indium gallium oxide (amorphous, 2 In per 1 Ga), O atom (bonded to 2 In and 2 Ga; 2.54 Å from the defect) at interstitial H (charge +1; as a hydroxyl; nearest metals In at 2.5 Å, In at 2.7 Å, Ga at 2.7 Å, In at 2.7 Å and In at 2.9 Å) by HSE06 on r2SCAN geometries (remark: such values missed their lab check; a learned potential made the glass) → ¹⁷O quadrupolar coupling constant C_Q -2.36 MHz
gas-phase ligand exchange BBr3 + Al(N(CH3)2)3 → BBr2N(CH3)2 + Al(N(CH3)2)2Br by ωB97X-D3(BJ) → relative entropy ΔS of the singlet TS in step 2 of 2 at 298 K and 1 bar (separated reactants as zero) -202.0 J/(mol K), change in zero-point energy from the free reactants to the transition state of step 2 of 2 on the singlet surface 9.5 kJ mol⁻¹
amorphous In-Ga-Zn-O (In:Ga:Zn = 1:1:2), Zn atom (bonded to 4 O; to 5 O without the defect; 2.35 Å from the defect) at an O vacancy with one H 4.3 Å away (charge -1; as H on metal; the missing O was bonded to 2 In and 2 Zn; the metals nearest to the vacant site are In at 1.7 Å, Zn at 1.9 Å, Zn at 2.0 Å, Zn at 2.6 Å and Zn at 3.3 Å) by r²SCAN (remark: such values missed their lab check; a learned potential made the glass; it may ionize in a larger cell; metals trap two of the electrons, and in HSE06 such forms are almost never as stable as charge +1; includes a lasting rearrangement of the glass) → ⁶⁷Zn NMR quadrupolar coupling parameter C_Q 30.9 MHz, ηQ 0.63
AlEt3 adsorbed on Si0.5Ge0.5(100)-(2×1), with one Cl on each dimer atom, not dissociated, surface concentration 0.82E14 cm-2 by r2SCAN+rVV10 (remark: one random arrangement of the alloy; at best metastable, as a reacted form is lower in r2SCAN+rVV10) → net charge of the adsorbed species by Bader partitioning 0.02 e, shift in the local vacuum level above the surface upon adsorption 0.22 eV
cubic BN, Mg_B-Mg_B complex, charge -1, spin 1/2, about C2v symmetry, nucleus: B with 4 N at 1.53 to 1.58 Å, 4.05 Å from the atom with the most spin, mean of 2 alike by r2SCAN on HSE06 geometries → nuclear quadrupole coupling constant of ¹¹B -0.38 MHz, ∫(ρ↑ − ρ↓) dV over the atom's Voronoi cell 0.002 electrons
TS2 for Si–Ge bond cleavage in Si(GeH3)(OH)2-GeH3 (SiGe cluster model) by aqueous HF2⁻, 1 further explicit water, etchant at 1 mol/L, associative path; at this point: Si-Ge breaks by B3LYP-D4/C-PCM → Si–Ge_LG distance (LG: leaving group) 3.060 Å, imaginary frequency (absolute value) 85 cm⁻¹
W(001)/orthorhombic Hf0.5Zr0.5O2/W(001) stack with 6.0 extra O atoms per nm², Zr atom (bonded to 6 O at 2.03 to 2.24 Å; 3.5 Å from the defect's centre; 3.2 Å into the orthorhombic Hf0.5Zr0.5O2 from the electrode's outer plane that the polarization points towards) at N on O's site (in the electrode's outer plane that the polarization points towards) in a stack by r2SCAN ΔSCF (remark: atoms' shifts narrowly missed their lab check; one small model of the interface; the stack has a lower, rebuilt form; includes a wider rearrangement of the stack; atoms move off their sites; without the defect, a final state screened by an electron from the metal, up to 1 eV under the poorly screened one; a final state screened by an electron from the metal, up to 1 eV under the poorly screened one) → Zr 3d core-level shift (CLS) referenced to the same atom in the defect-free cell 0.04 eV
aqueous conversion of [Ba(C2H4O7P2)(H2O)4]²⁻ (distorted capped trigonal prismatic, singlet, ligand bound by 3 phosphoryl O, protonated at alcohol O) to [Ba(C2H5O7P2)(OH)(H2O)5]²⁻ (dodecahedral, singlet, ligand bound by 2 phosphoryl O, protonated at alcohol O and phosphoryl O), balanced by liquid water; ligand, in any protonation state: 1-hydroxyethane-1,1-diphosphonate by PBE0-D3(BJ)/SMD//B3LYP-D4 with no outer waters (remark: not checked against measurements) → Gibbs energy change under standard-state conditions at 25 °C 15.0 kJ mol⁻¹
amorphous Al2O3 on amorphous InGaZnO4, O atom (bonded to 2 Ga at 1.89 to 1.97 Å and 1 Zn at 2.03 Å; 2.3 Å from the defect's centre; 2.3 Å into the amorphous InGaZnO4 from the interface) at N on O's site with added H (charge 0; 0.7 Å into the amorphous InGaZnO4 from the interface) in a stack by PBEsol ΔSCF on HSE06 geometries (remark: atoms' shifts narrowly missed their lab check; one small model of the interface; includes a wider rearrangement of the stack) → O 1s core-level shift (CLS) referenced to the same atom in the defect-free cell -0.30 eV, O 1s core-level shift in the initial-state approximation, with respect to the same atom in the absence of the defect -0.36 eV, screening part of the defect-induced O 1s core-level shift (same atom, with vs. without the defect) 0.06 eV
heavily Hf-doped GaN (P6₃mc) at a doping level of 6.1×10²⁰ cm⁻³ (1.39% of Ga replaced), without spin-orbit coupling, periodic arrangement of neutral dopant atoms, undoped bulk r2SCAN cell dimensions by TASK on r2SCAN geometries (remark: the same calculation in HSE06 missed its lab check) → calculated shift in bandgap energy from the undoped to the doped crystal (host-like band edges) 0.026 eV
F-terminated Si(100)-(2×1) (one F per dimer atom), etch step (*O)(*Si)(*SiF)SiF + HF(g) → (*O)(*Si)SiF2 + *SiHF (HF breaking the Si-Si dimer bond; O inserted in one of its back bonds), 1.18 nm² slab model by HSE06-D3(BJ)//r2SCAN+rVV10 (remark: not checked against measurements) → E_ads of the reactant (negative if bound) -0.36 eV
initially bare Cu(100), after adsorbing 1.0 F per nm², reaction F(g) → F(surface), 1.01 nm² cell by rev-vdW-DF2//r2SCAN+rVV10 (remark: r2SCAN+rVV10 missed its lab check) → cumulative average reaction energy up to this coverage, starting from zero -4.15 eV
polar orthorhombic (Pca21) Hf0.5Zr0.5O2 with Sr on 3.12% of the cation sites and Ta on 6.25% of the cation sites, stress-free, one quasi-random Zr15Hf14Ta2SrO64 cell by LDA (remark: not checked against measurements) → bulk modulus (Voigt–Reuss–Hill average) 224 GPa, Hill-averaged shear modulus 111 GPa
wurtzite GaN, Si_Ga-Fe_Ga complex, charge +1, spin 5/2, about C1 symmetry, nucleus: Ga with 4 N at 1.94 to 1.96 Å, 3.2 Å from the atom with the most spin by PBEsol on HSE06 geometries (remark: the isotropic part lacks core polarization) → gallium-69 contact hyperfine constant 9.51 MHz, b(⁶⁹Ga) (axial hf term, A∥ = a + 2b) 1.31 MHz
amorphous Ga-Zn oxide (Ga:Zn = 2:1), O atom (bonded to 1 Ga and 2 Zn; 2.85 Å from the defect) at interstitial H (charge -1; as H on metal; nearest metals Zn at 1.7 Å, Zn at 1.7 Å, Ga at 2.5 Å, Ga at 3.1 Å and Ga at 3.3 Å) by r²SCAN (remark: such values missed their lab check; a learned potential made the glass; usually not the lowest form at this charge; includes a lasting rearrangement of the glass) → ¹⁷O quadrupolar coupling constant C_Q 4.94 MHz, ηQ 0.19
indium zinc oxide (amorphous, 2 In per 1 Zn), interstitial H (charge 0; as H on metal; nearest metals Zn at 1.7 Å, In at 2.1 Å, Zn at 3.0 Å, Zn at 3.3 Å and In at 3.4 Å) by HSE (remark: not checked against measurements; a learned potential made the glass; the structure isn't a minimum in HSE06) → E(q) − ½[E(q−1) + E(q+1)], positive when this form is never stable, hydride only at -1 2.22 eV